{"formula": "CH₇Ga₃O", "sg": "P-1", "case": "-3.6% (010) biaxial strain", "xc": "r2SCAN+D3(BJ)", "remark": "doubtful", "average electron effective mass [m_e]": 2.94}
{"formula": "In2TeSe", "sg": "P3m1", "case": "P3m1 order with 17% unlike pairs", "xc": "HSE06+D3", "crystal density [g/cc]": 5.477, "average nearest-neighbor distance [angstrom]": 2.737, "lattice parameter along the a axis [angstrom]": 4.176, "c [angstrom]": 35.03}
{"formula": "tin(II) oxide", "sg": "Pmn2₁", "xc": "r2SCAN+D3(BJ)", "average electron effective mass [m_e]": 0.35}
{"formula": "YbPd2Pt", "sg": "P4/mmm", "case": "+0.8% biaxial strain in the (001) plane", "xc": "r2SCAN+D3(BJ)-ATM", "⟨v_F⟩ [10⁵ m/s]": 0.713, "energy difference ΔE with respect to the unstrained lattice [meV/atom]": 1.145, "⟨σ_∥⟩ (tension positive) [GPa]": 1.441}
{"formula": "Au₇Al₃", "sg": "C2/m", "xc": "r2SCAN", "remark": "doubtful: this method may have relaxed the cell to another structure than the given one", "ΔE_f [eV atom⁻¹]": -0.26}
{"formula": "LaLuCu₂Ni₂", "sg": "P-3m1", "xc": "PBEsol", "ΔE_f [eV atom⁻¹]": -0.26}
{"formula": "Cd₂HfZrN₄", "sg": "P2/m", "case": "using the Mg₂HfZrN₄ cell parameters", "xc": "r2SCAN", "Θ_D (elastic) [K]": 519.4}
{"formula": "TiVGe₂", "sg": "Pmm2", "xc": "r2SCAN", "average DOS within approximately ±0.2 eV of the Fermi level [states/eV per atom]": 0.599, "⟨v_F⟩ [10⁵ m/s]": 4.352}